- Co2NiTi (space group #123): MACE-MPA-0 (machine-learned potential) isotropic shear modulus μ (Hill approximation) 114.8 GPa, Young's modulus (Voigt–Reuss–Hill average) 292.2 GPa, C11 324.6 GPa, C12 151.7 GPa, C13 169.6 GPa, C33 301.3 GPa
- CdMgS4Zn2 (space group #6): PET-OMAD-S (machine-learned potential) isotropic shear modulus μ (Hill approximation) 22.98 GPa, Young's modulus (Voigt–Reuss–Hill average) 61.65 GPa